bare a-InGaZnO4, surface Zn atom (bonded to 3 O, and to N of the adsorbate; 1.5 Å below the adsorbate-free surface's top heavy atom) beside intact adsorbed HfCp(NMe2)3, coverage 0.86 per nm² by r2SCAN ΔSCF on r2SCAN+rVV10 geometries (remark: its lab check passed, but had no case like this; one small patch, and a learned potential made the glass; its calibration, in a metal, may not carry over) => Zn 2p3/2 core-electron binding energy (CEBE) from the adsorbate-free substrate's vacuum level on a scale anchored to one measured line 1027.15 eV